{"compound": "Si-site vacancy at the Si-terminated surface of the MnP-type PdSi(100) slab", "system": "ideal cut", "method": "RPBE + transition-state theory with r2SCAN vibrations", "remark": "the same calculation in r2SCAN missed its lab check on pure metals' adatoms; another, rearranged cut of this plane is lower; this ideal face wouldn't be stable in equilibrium", "log10[Dd (cm²/s)] along [010] at T = 300 °C": -7.2}